Calculated properties

BaCrSe2 [Pmmn] was studied in r2SCAN meta-GGA, where its ρ_calc equals 5.21 g/cc, its energy above the convex hull of competing phases equals 37 meV per atom, its atomization energy per atom equals 4.16 eV per atom and its Fermi-level density of states equals 0.26 per eV per atom.
ClIN2Ti2 [P21/m] was studied in rev-vdW-DF2, where its ρ_calc equals 4.12 g/cc.
BaRhGe3 [I4mm] was studied in r2SCAN meta-GGA, where its ρ_calc equals 7.17 g/cc, its energy above the convex hull of competing phases equals 11 meV per atom, its atomization energy per atom equals 4.41 eV per atom and its Fermi-level density of states equals 0.35 per eV per atom.
Pd2Cu3Zn2 [R-3m] was studied in r2SCAN meta-GGA, where its ρ_calc equals 9.74 g/cc, its energy above the convex hull of competing phases equals 87 meV per atom, its atomization energy per atom equals 3.51 eV per atom and its Fermi-level density of states equals 0.25 per eV per atom.